We ran HSE12s on ordered Ba0.5Sr0.5Po (#123) (remark: doubtful: it includes the strain energy of another functional's geometry) and found that its mixing energy relative to BaPo and SrPo in the Fm-3m structure is 21.18 meV per atom.